Simulation summary

elpasolite Cs₂KGaF₆, uniaxial ε_[001] = +3%, ε_⊥ = 0 by r²SCAN => strain energy 2.488 meV/atom, uniaxial stress (tension positive) 1.961 GPa
α-Al₄SiC₄, pressurized to 1.5 GPa by HSE06 => a-axis lattice constant 3.261 angstrom, unit cell dimension c 21.61 angstrom, density 3.072 g/cc, mean nearest-neighbor separation 1.929 angstrom, shortest Al–neighbor distance in the first coordination shell 1.902 angstrom, longest Al bond length in the first coordination shell 2.136 angstrom; vs experimental value: Al4SiC4 (hexagonal, P63mc) at ambient pressure: a = 3.277, c = 21.676 Å, density 3.03 g/cm³
Mg₄AuCu₂Al in C2/m by HSE06 (remark: doubtful; without LO-TO splitting) => maximum zone-center phonon frequency (no LO-TO splitting) 295 cm-1
WCo in Pmma by PBEsol => density 15.88 g/cc, mean nearest-neighbor separation 2.570 angstrom, a-axis lattice constant 4.244 angstrom, unit-cell parameter b 2.637 angstrom, unit cell dimension c 4.537 angstrom, average nearest-neighbor distance at the 12-coordinate Co site 2.613 angstrom
WVS4 in Cmm2 by vdW-DF3-opt1 => ΔE_f -1.03 eV per atom
La₆GeTe₃S₂ in C2/m, uniaxial ε_[010] = +2.4%, ε_⊥ = 0 by r²SCAN+SOC => calculated band gap 0.00 eV
NiAgSn₈ in C222 by PET-OMat-S (machine-learned potential) => lowest zone-center optical phonon frequency (negative if imaginary) 34.03 cm-1
V₂CoGa in Immm by PBEsol => ΔE_f -0.26 eV per atom
GeS₂ in P4₁2₁2 by GW (G0W0 from HSE06) => calculated band gap 3.65 eV; vs experimental value: GeS2 (amorphous, glass): optical gap 3.2 eV (approximate)
Ba2ZnWO6 in Fm-3m by HSE06 => calculated band gap 4.55 eV
ZrTa₅B₆ in C2/m, under biaxial strain of -1% in the (001) plane by PBEsol => volume per atom 12.1 Å³/atom
cubic perovskite TlNiF3 in Pm-3m, +1% biaxial strain in the (110) plane by MACE-MPA-0 (machine-learned potential) => strain energy 1.085 meV/atom, average in-plane normal stress (+ tensile, − compressive) 1.208 GPa
In2Ga4PSb5 in P3m1 by r²SCAN+D4 => volume per atom 29.1 Å³/atom
Sc₇Pd₂Te₂ in Imm2 by WC => calculated band gap 0.00 eV
CuCN in P6mm, under biaxial strain of -1.2% in the (112̄0) plane by r²SCAN => calculated band gap 1.26 eV
Ga₂BiSb in P4̄m2, P4̄m2 atomic arrangement with 67% mixed pairs by PBEsol => volume per atom 30.1 Å³/atom